Simulation summary

| crystal | case | functional | remark | result |
|---|---|---|---|---|
| reaction H2* → 2 H* on Ru(0001) precovered with 2.5 chd per nm² | 1.59 nm² cell, chd: 1,3-cyclohexadiene | optB88-vdW//rev-vdW-DF2 | the same calculation in rev-vdW-DF2 missed its lab check on clean surfaces' barriers; an adsorbed state may be short-lived | reaction barrier measured from the adsorbed reactant 0.02 eV |
| the reaction AlH2(N(CH3)3)* → AlH2* + N(CH3)3* on Al/Co-terminated CoAl(110) | - | RPBE//rev-vdW-DF2 | - | reaction barrier measured from the adsorbed reactant 0.59 eV |
| the reaction Al(CH3)2Br* → Al(CH3)2* + Br* on Al-terminated Al3Ta(110) | - | rev-vdW-DF2 | this method missed its lab check | reaction barrier measured from the adsorbed reactant 0.36 eV; energy of the activated complex relative to the reactant in the gas phase -1.19 eV |
| surface reaction CH$_2$C(C)O_ads → CHC(C)O_ads + H_ads on single-crystal Mo(110) | - | rev-vdW-DF2 | this method missed its lab check | reaction barrier measured from the adsorbed reactant 1.00 eV |